DFT results

With LAK on r2SCAN geometries, we obtain for an O atom (bonded to 1 In, 1 Ga and 2 Zn at 1.93 to 2.16 Å) in amorphous form of InGaZnO₄ (defect-free, quenched sample 6) (remark: such values missed their lab check; a learned potential made the glass) a ¹⁷O NMR quadrupolar coupling parameter C_Q of -1.04 MHz.